Computed values

hydroxylated monoclinic HfO2(-111), with 2.3 terminal OH and 2.3 bridging OH per nm², reaction MoO2Cl2 → MoO2Cl* + Cl* at a full inhibitor layer of butanethiol (bound by BuSH + OH* → C4H9S* + H2O; 3.8 per nm²), less one molecule per cell,, 1.31 nm² cell, gas at 10 Pa by transition-state theory on HSE06-D3(BJ)//r2SCAN+rVV10 (remark: not checked against measurements; in the adsorbed product the ligand only bridges to the surface; the product can fall back, so it assumes a further step that takes 1 s; with estimated vibrations) → lg(r_net / s⁻¹) per site, competing pathways excluded, T = 250 °C -2.3, lg(r_net / s⁻¹) per site, competing pathways excluded, T = 400 °C -1.8, lg(r_net / s⁻¹) per site, competing pathways excluded, T = 550 °C -2.0
amorphous Al2O3 with 7.2 OH/nm², reaction O-[C4H12NSi]* + Mo(NtBu)2(NMe2)2 → O-Mo(NtBu)2(NMe2)* + [C4H12NSi]NMe2 (Mo(NtBu)2(NMe2)2 = bis(tert-butylimido)bis(dimethylamido)molybdenum) at a full inhibitor layer of bis(dimethylamino)dimethylsilane (bound by SiMe2(NMe2)2 + H* → SiC4H12N* + C2H7N; 1.8 per nm²), less one molecule per cell,, A = 1.11 nm², P = 10 Pa by transition-state theory on ωB97M-V//r2SCAN+rVV10 (remark: not checked against measurements; an unconfirmed saddle; crowded by its periodic images; one patch of a glass that a learned potential made; other bonds change too; the slab has a lower form; with estimated vibrations) → lg(r_net / s⁻¹) per site, competing pathways excluded, T = 150 °C -8.4, lg(r_net / s⁻¹) per site, competing pathways excluded, T = 250 °C -7.8, lg(r_net / s⁻¹) per site, competing pathways excluded, T = 350 °C -7.6
bare TiN(100), reaction Ru(chd)(CO)3 → Ru(chd)(CO)2* + CO* (Ru(chd)(CO)3 = tricarbonyl(1,3-cyclohexadiene)ruthenium) at a full inhibitor layer of trimethoxy(propyl)silane (bound by Si(nPr)(OMe)3 → SiC5H13O2* + CH3O*; 1.7 per nm²), less one molecule per cell,, 1.78 nm² cell, gas at 10 Pa by transition-state theory on rev-vdW-DF2//r2SCAN+rVV10 (remark: not checked against measurements; the product can fall back, so it assumes a further step that takes 1 s; with estimated vibrations) → lg(r_net / s⁻¹) per site, competing pathways excluded, T = 150 °C -10.6, lg(r_net / s⁻¹) per site, competing pathways excluded, T = 250 °C -11.5, lg(r_net / s⁻¹) per site, competing pathways excluded, T = 350 °C -12.1
clean (0001) facet of Ru, reaction [C4H9S]* + SiH(NMe2)3 → NMe2* + [C4H9S]SiH(NMe2)2 (SiH(NMe2)3 = tris(dimethylamino)silane) at a full inhibitor layer of butanethiol (bound by BuSH → C4H9S* + ½ H2; 5.7 per nm²), less one molecule per cell,, A = 1.57 nm², P = 10 Pa by transition-state theory on optB88-vdW//r2SCAN+rVV10 (remark: not checked against measurements; from a constrained structure, not a true saddle; the final products' energy is unknown; with estimated vibrations) → lg(r_net / s⁻¹) per site, competing pathways excluded, T = 150 °C -51.6, lg(r_net / s⁻¹) per site, competing pathways excluded, T = 250 °C -42.5, lg(r_net / s⁻¹) per site, competing pathways excluded, T = 350 °C -36.3
clean (110) facet of W, reaction HfCl4 → HfCl3* + Cl* at a full inhibitor layer of butylsilane (bound by SiH3(nBu) → SiC4H11* + ½ H2; 4.7 per nm²), A = 1.48 nm², P = 10 Pa by transition-state theory on optB88-vdW//r2SCAN+rVV10 (remark: not checked against measurements; from a constrained structure, not a true saddle; other bonds change too; the product can fall back, so it assumes a further step that takes 1 s; the top may be a constrained point on the way into the layer; with estimated vibrations) → lg(r_net / s⁻¹) per site, competing pathways excluded, T = 150 °C -20.2, lg(r_net / s⁻¹) per site, competing pathways excluded, T = 250 °C -19.0, lg(r_net / s⁻¹) per site, competing pathways excluded, T = 350 °C -18.2
NiSi(010) without adsorbates, in the Pnma convention that takes b as the shortest axis, reaction C4H9S* → C4H9* + S* at a full inhibitor layer of butanethiol (bound by BuSH → C4H9S* + H*; 4.4 per nm²), supercell area of 1.13 nm² by transition-state theory on r2SCAN+rVV10 (remark: this method missed its lab check on layers' densities and losses; a lower path may exist; the loss may only thin the layer; the product can fall back, so it assumes a further step that takes 1 s; the products may lie far above their lowest places; the slab has a lower form; with estimated vibrations) → lg(r_net / s⁻¹) per site, competing pathways excluded, T = 150 °C -0.5, lg(r_net / s⁻¹) per site, competing pathways excluded, T = 250 °C -0.4, lg(r_net / s⁻¹) per site, competing pathways excluded, T = 350 °C -0.3, lg(r_net / s⁻¹) per site, competing pathways excluded, T = 450 °C -0.3
Si0.5Ge0.5(100)(2×1) at 1 ML H coverage (one H on each dimer atom), reaction Ge-H* + SiCl4 → Ge-SiCl3* + HCl, A = 1.22 nm², P = 10 Pa by transition-state theory on HSE06-D3(BJ)//r2SCAN+rVV10 (remark: r2SCAN+rVV10 missed its lab check on sticking probabilities; one random arrangement of the alloy; other bonds change too; with estimated vibrations) → lg(r_net / s⁻¹) per site, competing pathways excluded, T = 150 °C -16.4, lg(r_net / s⁻¹) per site, competing pathways excluded, T = 250 °C -13.2, lg(r_net / s⁻¹) per site, competing pathways excluded, T = 350 °C -11.0, lg(r_net / s⁻¹) per site, competing pathways excluded, T = 450 °C -9.3
amorphous InGaZnO4 with 6.9 OH/nm², reaction O-H* + Hf(NEtMe)4 → O-Hf(NEtMe)3* + HNEtMe (Hf(NEtMe)4 = tetrakis(ethylmethylamido)hafnium), A = 2.33 nm², P = 10 Pa by transition-state theory on HSE06-D3(BJ)//r2SCAN+rVV10 (remark: r2SCAN+rVV10 missed its lab check on sticking probabilities; includes a rearrangement of the surface; one patch of a glass that a learned potential made; other bonds change too; the adsorbed molecule has a nearly broken bond; the slab has a lower form) → lg(r_net / s⁻¹) per site, competing pathways excluded, T = 150 °C 4.1, lg(r_net / s⁻¹) per site, competing pathways excluded, T = 250 °C 4.1, lg(r_net / s⁻¹) per site, competing pathways excluded, T = 350 °C 4.0, lg(r_net / s⁻¹) per site, competing pathways excluded, T = 450 °C 4.0
bare Cu(100), reaction Ru(tmm)(CO)3 → Ru(tmm)(CO)2* + CO* (Ru(tmm)(CO)3 = tricarbonyl(trimethylenemethane)ruthenium) at a full inhibitor layer of butanethiol (bound by BuSH → C4H9S* + ½ H2; 5.9 per nm²), less one molecule per cell,, 1.01 nm² cell, gas at 10 Pa by transition-state theory on optB88-vdW//r2SCAN+rVV10 (remark: not checked against measurements; a product has no bond to the surface, and might desorb; the product can fall back, so it assumes a further step that takes 1 s; the reference layer relaxed to a lower form; with estimated vibrations) → lg(r_net / s⁻¹) per site, competing pathways excluded, T = 150 °C -26.4, lg(r_net / s⁻¹) per site, competing pathways excluded, T = 250 °C -23.9, lg(r_net / s⁻¹) per site, competing pathways excluded, T = 350 °C -22.1
amorphous SiO2 with 4.1 OH/nm², reaction C8H18O3P* + H2O → OctPO3H2 + OH* at a full inhibitor layer of octylphosphonic acid (bound by OctPO3H2 + OH* → PC8H18O3* + H2O; 4.1 per nm²), A = 1.45 nm², P = 10 Pa by transition-state theory on ωB97M-V//r2SCAN+rVV10 (remark: r2SCAN+rVV10 missed its lab check on layers' densities and losses; a higher saddle may lie on the way; no saddle was found; one patch of a glass that a learned potential made; the loss may only thin the layer; the reference surface relaxed to a lower form; the slab has a lower form) → lg(r_net / s⁻¹) per site, competing pathways excluded, T = 150 °C -5.5, lg(r_net / s⁻¹) per site, competing pathways excluded, T = 250 °C -2.4, lg(r_net / s⁻¹) per site, competing pathways excluded, T = 350 °C -0.3, lg(r_net / s⁻¹) per site, competing pathways excluded, T = 450 °C 1.2
β-Si3N4(0001) with 6.0 OH and 6.0 NH per nm², carrying the product of O-H* + Ru(dmpd)2 → O-Ru(dmpd)* + Hdmpd, reaction Ru(dmpd)* + H2 → RuH* + Hdmpd, A = 1.50 nm², P = 10 Pa by transition-state theory on ωB97M-V//r2SCAN+rVV10 (remark: not checked against measurements; a spin crossing wasn't calculated; the precursor's own reaction is doubtful; the product can fall back, so it assumes a further step that takes 1 s; the saddle may be that of another motion; the slab has a lower form) → lg(r_net / s⁻¹) per site, competing pathways excluded, T = 150 °C -11.0, lg(r_net / s⁻¹) per site, competing pathways excluded, T = 250 °C -11.0, lg(r_net / s⁻¹) per site, competing pathways excluded, T = 350 °C -9.6, lg(r_net / s⁻¹) per site, competing pathways excluded, T = 450 °C -7.0
bare TiSi2 (C54) (001), reaction Hf(NMe2)4 → C8H23HfN4* + H* (by C-H scission; Hf(NMe2)4 = tetrakis(dimethylamido)hafnium) at a full inhibitor layer of pyridine (bound by pyridine → C5H4N* + H*; 3.8 per nm²), less one molecule per cell,, A = 1.57 nm², P = 10 Pa by transition-state theory on r2SCAN+rVV10 (remark: not checked against measurements; assumes that the H is carried off; from a constrained structure, not a true saddle; its electronic state is in doubt; the slab has a lower form; with estimated vibrations) → lg(r_net / s⁻¹) per site, competing pathways excluded, T = 150 °C -16.4, lg(r_net / s⁻¹) per site, competing pathways excluded, T = 250 °C -14.6, lg(r_net / s⁻¹) per site, competing pathways excluded, T = 350 °C -13.4
(0001) surface of wurtzite CoO bearing 5.7 bridging OH groups per square nanometre, representing cobalt native oxide, reaction O-H* + MoO2Cl2 → O-MoO2Cl* + HCl at a full inhibitor layer of butylphosphonic acid (bound by BuPO3H2 → PC4H10O3* + H*; 2.8 per nm²), A = 1.40 nm², P = 10 Pa by transition-state theory on HSE06-D3(BJ)//r2SCAN+rVV10 (remark: not checked against measurements; an unconfirmed saddle; its electronic state is in doubt; other bonds change too; with estimated vibrations) → lg(r_net / s⁻¹) per site, competing pathways excluded, T = 250 °C -4.0, lg(r_net / s⁻¹) per site, competing pathways excluded, T = 400 °C -3.5, lg(r_net / s⁻¹) per site, competing pathways excluded, T = 550 °C -3.2
amorphous MoO3 with 4.1 OH per nm² (a model of molybdenum's native oxide), reaction O-H* + MoO2Cl2 → O-MoO2Cl* + HCl at a full inhibitor layer of acetic acid (bound by AcOH + OH* → C2H3O2* + H2O; 4.1 per nm²), less one molecule per cell,, 1.46 nm² cell, gas at 10 Pa by transition-state theory on r2SCAN+rVV10 (remark: not checked against measurements; a structure isn't fully relaxed; from a constrained structure, not a true saddle; one patch of a glass that a learned potential made; the reference layer relaxed to a lower form; with estimated vibrations) → lg(r_net / s⁻¹) per site, competing pathways excluded, T = 250 °C 1.2, lg(r_net / s⁻¹) per site, competing pathways excluded, T = 400 °C 0.7, lg(r_net / s⁻¹) per site, competing pathways excluded, T = 550 °C 0.4
bare Pt(111), reaction Ru(dmpd)2 → Ru(dmpd)* + dmpd* (Ru(dmpd)2 = bis(2,4-dimethylpentadienyl)ruthenium), 1.07 nm² cell, gas at 10 Pa by transition-state theory on rev-vdW-DF2//r2SCAN+rVV10 (remark: this method missed its lab check on sticking probabilities; a higher saddle may lie on the way; an unconfirmed saddle; crowded by its periodic images; its electronic state is in doubt; the adsorbed molecule has a nearly broken bond; with estimated vibrations) → lg(r_net / s⁻¹) per site, competing pathways excluded, T = 150 °C -4.2, lg(r_net / s⁻¹) per site, competing pathways excluded, T = 250 °C -0.8, lg(r_net / s⁻¹) per site, competing pathways excluded, T = 350 °C 1.6, lg(r_net / s⁻¹) per site, competing pathways excluded, T = 450 °C 2.9
hydroxylated wurtzite ZnO(0001) (5.6 bridging OH/nm²), reaction [C6H6N]* + MoO2Cl2 → Cl* + [C6H6N]MoO2Cl at a full inhibitor layer of aniline (bound by aniline + OH* → C6H6N* + H2O; 4.9 per nm²), less one molecule per cell,, A = 1.44 nm², P = 10 Pa by transition-state theory on rev-vdW-DF2//r2SCAN+rVV10 (remark: not checked against measurements; an unconfirmed saddle; the polar slab has an unscreened field; with estimated vibrations) → lg(r_net / s⁻¹) per site, competing pathways excluded, T = 250 °C -0.3, lg(r_net / s⁻¹) per site, competing pathways excluded, T = 400 °C -0.6, lg(r_net / s⁻¹) per site, competing pathways excluded, T = 550 °C -0.8
disordered RuO2 layer on Ru(0001), with 3.8 OH per nm² (a model of ruthenium's native oxide), reaction Ru(acac)3 → C15H20O6Ru* + H* (by C-H scission; Ru(acac)3 = tris(acetylacetonato)ruthenium), 1.57 nm² cell, gas at 10 Pa by transition-state theory on rev-vdW-DF2//r2SCAN+rVV10 (remark: this method missed its lab check on sticking probabilities; a by-product's leaving isn't counted; a product has no bond to the surface, and might desorb; its electronic state is in doubt; one patch of a glass that a learned potential made; the product can fall back, so it assumes a further step that takes 1 s; with estimated vibrations) → lg(r_net / s⁻¹) per site, competing pathways excluded, T = 150 °C -8.4, lg(r_net / s⁻¹) per site, competing pathways excluded, T = 250 °C -10.2, lg(r_net / s⁻¹) per site, competing pathways excluded, T = 350 °C -11.3, lg(r_net / s⁻¹) per site, competing pathways excluded, T = 450 °C -12.2
clean (110) facet of Mo, reaction MoO2Cl2 → MoO2Cl* + Cl* at a full inhibitor layer of hexanethiol (bound by HexSH → C6H13S* + ½ H2; 5.9 per nm²), less one molecule per cell,, A = 1.54 nm², P = 10 Pa by transition-state theory on r2SCAN+rVV10 (remark: not checked against measurements; from a constrained structure, not a true saddle; the adsorbed precursor is ionized, so this holds only at about one per cell; the inhibitors move aside, over an unknown barrier; the rate leaves out the wait in a deeper state, so may be far too fast; the reference layer relaxed to a lower form; the top may be a constrained point on the way into the layer; with estimated vibrations) → lg(r_net / s⁻¹) per site, competing pathways excluded, T = 250 °C 0.0, lg(r_net / s⁻¹) per site, competing pathways excluded, T = 400 °C -0.1, lg(r_net / s⁻¹) per site, competing pathways excluded, T = 550 °C -0.1
a-TiO2 (4.1 OH/nm²) bearing O-MoO2(acac)* formed by O-H* + MoO2(acac)2 → O-MoO2(acac)* + Hacac, reaction MoO2(acac)* + H2 → MoHO2* + Hacac, A = 1.46 nm², P = 10 Pa by transition-state theory on rev-vdW-DF2//r2SCAN+rVV10 (remark: not checked against measurements; a higher saddle may lie on the way; one patch of a glass that a learned potential made; the precursor's own reaction is doubtful) → lg(r_net / s⁻¹) per site, competing pathways excluded, T = 150 °C -15.1, lg(r_net / s⁻¹) per site, competing pathways excluded, T = 250 °C -11.3, lg(r_net / s⁻¹) per site, competing pathways excluded, T = 350 °C -8.9, lg(r_net / s⁻¹) per site, competing pathways excluded, T = 450 °C -7.3